DFT results

* Nb3W3PtAl (space group R3): DFT (LDA) (remark: doubtful: it includes the strain energy of another functional's geometry) energy of formation -0.16 eV/atom
* RbKNaSb (space group P-3m1): MACE-MPA-0 (machine-learned potential) energy of formation -0.42 eV/atom
* CrGeO4 (space group I4_1md): r2SCAN+rVV10 (remark: doubtful: it includes the strain energy of another functional's geometry) energy of formation -2.05 eV/atom
* RbSr2BiO5 (space group Immm): hybrid DFT (HSE06) energy of formation -1.91 eV/atom
* WAlO4 (space group C2/m): DFT (LDA) (remark: doubtful: it includes the strain energy of another functional's geometry) energy of formation -2.88 eV/atom
* Sn3Si6C (space group Imm2): DFT (r2SCAN) energy of formation 0.37 eV/atom
* TaVGe (space group P-62m): hybrid DFT (HSE06) energy of formation -0.57 eV/atom
* NaAuCo2O4 (space group C2/m): DFT-PBEsol energy of formation -0.97 eV/atom
* CaH4SeO6 (space group C2/c): TPSS energy of formation -1.29 eV/atom; vs measured: formation enthalpy = -407.9 kcal/mol, or -1.474 eV/atom (298 K)
* TaCo6Ge6 (space group P6/mmm): DFT-PBEsol energy of formation -0.30 eV/atom
* ordered ZrS0.5Se1.5 (space group P-1): rev-vdW-DF2 energy of formation -1.44 eV/atom
* CaLa2RhS4O2 (space group P-1): DFT-PBEsol energy of formation -1.96 eV/atom
* InZr5N4 (space group C2/m): DFT (r2SCAN) energy of formation -1.05 eV/atom
* WMo3P6As2 (space group Cm): DFT (r2SCAN) energy of formation -0.45 eV/atom
* Ti5IrGa2 (space group I4/mmm): MS1 (remark: doubtful: it includes the strain energy of another functional's geometry) energy of formation -0.54 eV/atom
* TiNiGeSi (space group Pmn2_1): vdW-DF-cx (remark: doubtful: it includes the strain energy of another functional's geometry) energy of formation -0.43 eV/atom
* YNbN2 (space group Pnma): AM05 (remark: doubtful: it includes the strain energy of another functional's geometry) energy of formation -1.71 eV/atom
* ScTaO4 (space group P2/m), 2D form, 1 layer: MACE-MPA-0+D3(BJ) (machine-learned potential) energy of formation -3.10 eV/atom
* Ga2GeO5 (space group C2/c): DFT (r2SCAN) energy of formation -1.94 eV/atom
* Li4Sn2SO5 (space group Cm): DFT-PBEsol energy of formation -1.65 eV/atom
* ScSbSe3 (space group P2_1/m): r2SCAN+rVV10 energy of formation -1.11 eV/atom
* Lu3NiGa2InGe2 (space group Amm2): PET-OMat-S (machine-learned potential) energy of formation -0.55 eV/atom
* CaSnO3 (space group R-3): SevenNet-0 (machine-learned potential) energy of formation -2.31 eV/atom
* MgSn5 (space group P-62m): hybrid DFT (HSE06) (remark: doubtful: it includes the strain energy of another functional's geometry) energy of formation 0.10 eV/atom